Simulation summary

When cubic Cs₂InBiF₆ (space group Fm3̄m, No. 225) is calculated with DFT (PBEsol), the volume is 22.4 Å³/atom.

When monoclinic Ge₂BiIn₃Te₈ (space group Pm, No. 6) is calculated with r2SCAN meta-GGA, the density of states within about 0.4 eV of the Fermi level is 0.479 states/eV per atom.

When orthorhombic In₂AlAsSb₂ (space group Imm2, No. 44) is calculated with PBE+D4, the calculated band gap is 0.00 eV.

We ran Stillinger-Weber (force field) on trigonal ordered ZnS₀.₅Te₀.₅ (space group P3m1, No. 156) (under 1 GPa) and found that its lowest optical phonon at the zone centre (negative if imaginary) is 84.87 cm⁻¹.